Calculated properties

ZnSnO3 (space group C2/m)
functional: SevenNet-l3i5 (machine-learned potential)
polycrystalline shear modulus in the Voigt-Reuss-Hill approximation: 30.65 GPa
E_VRH: 80.57 GPa
Poisson's ratio νH in the Hill approximation: 0.314
longitudinal sound velocity vl (polycrystalline): 4.579 km/s
polycrystalline transverse sound velocity: 2.384 km/s
θD from the mean sound velocity: 327.3 K

Sc₂LiNaTe₄ (space group P4/mmm, no. 123)
functional: DFT-PBE
polycrystalline shear modulus in the Voigt-Reuss-Hill approximation: 25.23 GPa
E_VRH: 63.93 GPa
C11: 88.64 GPa
C12: 16.55 GPa
C13: 20.96 GPa
C33: 122.9 GPa

In₂SiGeO₇ (space group Cm, no. 8)
functional: SevenNet-l3i5+D3(BJ) (machine-learned potential)
polycrystalline shear modulus in the Voigt-Reuss-Hill approximation: 50.45 GPa
E_VRH: 133.9 GPa
highest Gamma-point phonon wavenumber of the calculated cell: 1043 1/cm
In₂Ge₂O₇–In₂Si₂O₇ mixing energy (C2/m endmembers as reference): 3.19 meV per atom
Poisson's ratio νH in the Hill approximation: 0.327
longitudinal sound velocity vl (polycrystalline): 6.107 km/s

CdMgCl₄ (space group C2/m, no. 12)
functional: PBE+D3(BJ)
polycrystalline shear modulus in the Voigt-Reuss-Hill approximation: 10.87 GPa
E_VRH: 27.81 GPa